{"compound": "aqueous cleavage of the Si-H bond of Si(SiH3)(PH2)(OH)-H (a cluster model of silicon with phosphorus) by OH⁻", "system": "explicit solvation by 3 further H2O, 1 mol dm⁻³ etchant, associative mechanism as an alternative to the lowest route found", "method": "ωB97M-V/C-PCM//B3LYP-D4", "remark": "this method missed its lab check", "effective activation Gibbs energy at 25 °C (maximum rise above the lowest preceding minimum, reactants included) [kJ mol⁻¹]": 55.5}
{"compound": "aqueous-phase attack of the OH⁻ ion that cleaves the Si–N bond of SiF3-NHSi(OH)3 (a cluster representing silicon nitride)", "system": "3 additional explicit water molecules, 1 M etchant, associative mechanism", "method": "r²SCAN-D4/SMD//B3LYP-D4", "remark": "this method missed its lab check; ωB97M-V's Si-N barriers are far below those from measured etch rates", "effective activation Gibbs energy at 25 °C (maximum rise above the lowest preceding minimum, reactants included) [kJ mol⁻¹]": 56.1, "log10(k_Eyring/s⁻¹) per bond at 25 °C with 1 mol/L etchant": 3.0}
{"compound": "aqueous-phase Ge–Ge cleavage reaction of GeH(GeH3)(OH)-GeH3 (a cluster model for Ge) with HF", "system": "3 extra explicit H2O, [etchant] = 1 M, direct route, no adduct", "method": "LC-ωPBE-D3(BJ)/SMD//B3LYP-D4", "remark": "this method missed its lab check; ωB97M-V's barriers for Ge and SiGe are far above those from measured etch rates", "effective activation Gibbs energy at 25 °C (maximum rise above the lowest preceding minimum, reactants included) [kJ mol⁻¹]": 148.9, "log10(k_Eyring/s⁻¹) per bond at 25 °C with 1 mol/L etchant": -13.3}
{"compound": "oxidative attack of H2O2 on the Si–Ge bond of the Si(GeH3)2(OH)–GeH3 cluster model of SiGe in water", "system": "extra explicit H2O: 3, etchant: 1 mol/L, path: alternative to lowest found, mechanism: multistep oxidation", "method": "PBE0-D3(BJ)/SMD//B3LYP-D4", "remark": "this method missed its lab check; ωB97M-V's barriers for Ge and SiGe are far above those from measured etch rates", "effective activation Gibbs energy at 25 °C (maximum rise above the lowest preceding minimum, reactants included) [kJ mol⁻¹]": 83.6}